First-principles data

compound  system  functional  remark  ¹⁷O C_Q [MHz]
reduced-density amorphous InGaZnO4 (ρ = 5.24 g cm⁻³)  O atom (bonded to 2 In and 1 Ga; 3.89 Å from the defect) at interstitial H (charge -1; as a hydroxyl; nearest metals Zn at 2.5 Å, In at 2.7 Å, In at 2.9 Å, Zn at 3.0 Å and In at 3.4 Å)  HSE06 on r2SCAN geometries  such values missed their lab check; a learned potential made the glass; the structure isn't a minimum in HSE06; it may ionize in a larger cell; metals trap two of the electrons, and in HSE06 such forms are almost never as stable as charge +1  6.62